DFT results

* Zn2SnGeN4 (I-4), (110) surface, ending in ZnGeN2 over N, from the bulk band edges: r2SCAN ionization potential 6.2 eV